DFT results

Crystal & Space group & System & Functional & Average DOS within approximately ±0.4 eV of the Fermi level [states/eV per atom] \\
\hline
PtCu2Al2 & #156 & - & r2SCAN & 0.317 \\
Nb2SSe3 & P-6m2 & Ta substituting for Nb (site 1 of 3), 1 in 12 & GFN1-xTB (tight binding) & 1.112 \\